When an unsupported 6-cation-layer HfO2 (001) slab cleaved from the monoclinic P21/c phase (2×1 cell, bare, doped with 2 N for O and 1 O vacancy per 53 Å² cell, dopants in the middle layers) is calculated with r2SCAN+rVV10 (remark: not checked against measurements), the mean change in the bond vectors far from the dopants is 0.04 Å.